First-principles data

Crystal  System  Method  Remark  Point-charge polarization with formal ionic charges [μC/cm²]
(Al, V) co-doped rutile TiO₂ with 1 Al and 1 V on Ti sites in 8 formula units  lowest arrangement found, stress-free, space group P1, the ideal rutile cell's axes a ≤ b  r2SCAN+rVV10  not checked against measurements; the cell is polar, so this may be a frozen ferroelectric's response; undoped rutile TiO2 comes out much too soft; includes local shifts around the defects  11.9
perovskite SrTiO3 with 1 Ga for Ti and 1 Ta for Ti in 4 formula units  lowest arrangement found, stress-free, space group P4/m, pseudocubic axes a ≤ b ≤ c  DFT-LDA  not checked against measurements; functionals disagree on whether it's polar; omits the quantum motion that keeps real SrTiO3 non-polar; includes local shifts around the defects  0.0
TiO₂ in the rutile structure  (100) film strained 50% of the way to the lattice of SnO2, space group Pnn2, the ideal rutile cell's axes  GGA-PBEsol  not checked against measurements; the cell is polar, so this may be a frozen ferroelectric's response; undoped rutile TiO2 comes out much too soft  38.3
perovskite-phase CaTiO₃ with La occupying 2 of the Ca sites and Ga occupying 2 of the Ti sites in 8 formula units  one quasi-random cell, stress-free, space group Pm, pseudocubic axes a ≤ b ≤ c  r2SCAN+rVV10  not checked against measurements; the perovskite cell's tilts and polarity may come from its cation order; the cell is polar, so this may be a frozen ferroelectric's response; includes local shifts around the defects  2.2
perovskite SrTiO3 with 1 Al for Ti and 1 Ta for Ti in 8 formula units  lowest arrangement found, stress-free, space group Pm, pseudocubic axes a ≤ b ≤ c  GGA-PBEsol  not checked against measurements; the cell is polar, so this may be a frozen ferroelectric's response; omits the quantum motion that keeps real SrTiO3 non-polar; includes local shifts around the defects  5.9
Ba-alloyed SrTiO₃ perovskite with 1 Ba on the Sr sublattice per 4 formula units  (001) film at +3% biaxial strain, space group Pm, pseudocubic axes a ≤ b  DFT-LDA  not checked against measurements; for one orientation of the dopants; the cell is polar, so this may be a frozen ferroelectric's response; omits the quantum motion that keeps real SrTiO3 non-polar; includes local shifts around the defects  30.1
perovskite-phase SrTiO₃  (001) film at -3% biaxial strain, space group I4cm, pseudocubic axes a ≤ b  r2SCAN+rVV10  not checked against measurements; the cell is polar, so this may be a frozen ferroelectric's response; omits the quantum motion that keeps real SrTiO3 non-polar  20.6
anatase-phase TiO₂ in which tellurium replaces 1 of the titanium atoms in 8 formula units  stress-free, space group Cm, the ideal anatase cell's axes a ≤ b  r2SCAN+rVV10  not checked against measurements; functionals disagree on whether it's polar; the cell is polar, so this may be a frozen ferroelectric's response; includes local shifts around the defects  6.7
perovskite SrTiO3 with 1 In for Ti and 1 Nb for Ti in 4 formula units  lowest arrangement found, stress-free, space group P1, pseudocubic axes a ≤ b ≤ c  GGA-PBEsol  not checked against measurements; functionals disagree on how polar it is; the cell is polar, so this may be a frozen ferroelectric's response; omits the quantum motion that keeps real SrTiO3 non-polar; includes local shifts around the defects  13.3
perovskite SrTiO3 with 3 Ba for Sr in 4 formula units  lowest arrangement found, (111) film clamped to the lattice of SrRuO3, space group Pm, pseudocubic axes a ≤ b ≤ c  GGA-PBEsol  not checked against measurements; for one orientation of the dopants; the cell is polar, so this may be a frozen ferroelectric's response; omits the quantum motion that keeps real SrTiO3 non-polar; includes local shifts around the defects  17.6
perovskite-phase BaTiO₃  (111) film at +2% biaxial strain, space group Cm, pseudocubic axes a ≤ b ≤ c  r2SCAN+rVV10  not checked against measurements; the cell is polar, so this may be a frozen ferroelectric's response  29.4
Zr-alloyed CaTiO₃ perovskite with 6 Zr on the Ti sublattice per 8 formula units  one quasi-random cell, stress-free, space group P21, pseudocubic axes a ≤ b ≤ c  DFT-LDA  not checked against measurements; the cell is polar, so this may be a frozen ferroelectric's response; includes local shifts around the defects  5.2